r2SCAN+D3(BJ) run on ScSe2, Sc-site Ti (Ti_Sc) in a sheet, site fraction 1/12 finished: electron affinity (EA) = 5.1 eV
LDA run on Li2WO4-IV (C2/c), (001) surface, 12.5 Å film finished: electron affinity (EA) = 3.7 eV
HISS run on Re2SSeTe2, free-standing 2D crystal (remark: doubtful: the cell isn't fully relaxed) finished: electron affinity (EA) = 3.8 eV
TASK run on ScTaO4 (P2/m), sheet, 3 layers finished: electron affinity (EA) = 3.6 eV
HSE06 run on Sc4GeTe4 (C2/m), (110) surface, 11.3 Å film finished: electron affinity (EA) = 4.1 eV
HSE06@PBE run on Ba2HfO4(001) (No. 139), film 6.7 angstroms in thickness (remark: doubtful: the cell, or its vacuum, may be too small for this result) finished: electron affinity (EA) = 0.9 eV
LDA run on ordered Si0.5Ge0.25Sn0.25(100) (No. 42), 12.1 Å thick hydrogen-passivated film finished: electron affinity (EA) = 3.7 eV
r2SCAN run on In2AlNAs2(100) (No. 119), film 4.0 angstroms in thickness finished: electron affinity (EA) = 4.2 eV
rVV10 run on InSb5Te9 (No. 8), free-standing 2D crystal, 2 monolayers (remark: doubtful) finished: electron affinity (EA) = 4.9 eV
HSE06 run on VMoNbS6, neutral S vacancy (next to 1 Mo and 2 Nb) in a sheet, 27-atom cell (remark: doubtful) finished: electron affinity (EA) = 6.0 eV
HSE06+D3 run on Li2PdI6 (No. 162), free-standing 2D crystal, 2 monolayers finished: electron affinity (EA) = 5.2 eV
r2SCAN+D4 run on K2HgCl4 (C2/m), (010) surface, 10.4 Å film finished: electron affinity (EA) = 4.1 eV
rVV10 run on BeTlSbCl6 (No. 143), free-standing 2D crystal, 1L (remark: doubtful) finished: electron affinity (EA) = 2.0 eV
HSE06 run on rock-salt SrS (Fm-3m), (110) surface, 10.6 Å film finished: electron affinity (EA) = 1.7 eV
r2SCAN run on Mg3S2Se(010) (No. 71), film 10.6 angstroms in thickness finished: electron affinity (EA) = 2.5 eV
rVV10 run on HfTiPt2Se8 (No. 5), free-standing 2D crystal, 2 monolayers (remark: doubtful: the k-points may have missed a band edge, or a crossing of bands) finished: electron affinity (EA) = 4.9 eV